Hf6 La7 Y1 (Amm2)
functional: DFT-r2SCAN
average distance from La to its 12 nearest neighbors: 3.614 Å